Computed values

compound	case	functional	remark	most stable charge state from the VBM to the CBM of 4H-SiC [e]
regular Si atom (as a self-trapping site) near the interface of SiO2 on the polar faces of 4H-SiC	1.4 Å into the amorphous SiO2 from interface 1, the Si face, (0001), of 4H-SiC against SiO2, at a site bonded to 4 O	HSE06	one site in one model; shallow levels aren't counted	0.00